Simulation summary

| compound | symmetry | system | method | result |
|---|---|---|---|---|
| h-BN | P63/mmc | N on B's site next to interstitial H, at the measured lattice, charge +1, C3v symmetry | r2SCAN meta-GGA | H···N distance from the defect H atom to the nearest acceptor it points toward 1.858 angstrom; d(N–H) at the defect 1.050 angstrom; total magnetic moment (spin contribution) 0 μB |
| GaN | - | defect pair of the hydrogen interstitial and a native nitrogen interstitial, q = +1, point group C1 | r2SCAN meta-GGA | H···N distance from the defect H atom to the nearest acceptor it points toward 2.072 angstrom; d(N–H) at the defect 1.032 angstrom; total magnetic moment (spin contribution) 1 μB |
| AlN | - | defect pair of boron replacing aluminum and the hydrogen interstitial, charge +1, Cs symmetry, atom: the defect's H, with 1 N as neighbours | r2SCAN meta-GGA | H···A distance (A = nearest acceptor faced by N–H, here N) 2.35 angstrom; N···N distance to the nearest acceptor that the N–H bond points toward 3.21 angstrom; donor–hydrogen–acceptor angle for N–H and the nearest acceptor it faces (N) 143 deg |
| beta-Si$_{3}$N$_{4}$ | - | defect pair of phosphorus replacing silicon and the hydrogen interstitial, charge -2, C1 symmetry, atom: the defect's H, with 1 N as neighbours | r2SCAN meta-GGA | H···A distance (A = nearest acceptor faced by N–H, here N) 2.05 angstrom; N···N distance to the nearest acceptor that the N–H bond points toward 2.96 angstrom; donor–hydrogen–acceptor angle for N–H and the nearest acceptor it faces (N) 147 deg |